[rVV10] HfSeTe in Cm, neutral Hf vacancy (next to 4 Se and 2 Te), supercell of 27 atoms: electronic DOS in a window of about ±0.4 eV centered on the Fermi energy = 0.410 states/eV per atom
[HSE06] LaYAl2 in P4/mmm, Pb substituting for Al, 1 in 16: electronic DOS in a window of about ±0.4 eV centered on the Fermi energy = 0.372 states/eV per atom
[SCAN+rVV10] Y6P5As in C2/m, neutral P vacancy (site 1 of 3), 36-atom cell: electronic DOS in a window of about ±0.4 eV centered on the Fermi energy = 0.177 states/eV per atom
[optB86b-vdW] Zr5C4N in Immm, neutral Zr vacancy (site 3 of 3), 30-atom cell: electronic DOS in a window of about ±0.4 eV centered on the Fermi energy = 0.232 states/eV per atom